Within RPBE//rev-vdW-DF2, the bond scission of adsorbed AlH₃I that gives AlH₂I* and H* on copper (111) (remark: this method puts whole depositions too far uphill; a bond is so stretched that an adsorbate may be little more than its pieces) is found to have a reaction energy for separately adsorbed reactants and products of -0.23 eV.

the reaction Co(CO)3* → Co(CO)2* + CO* on Al/Co-terminated CoAl(110) was studied in rev-vdW-DF2 (remark: this method puts whole depositions too far uphill), where its reaction energy for separately adsorbed reactants and products equals -0.70 eV.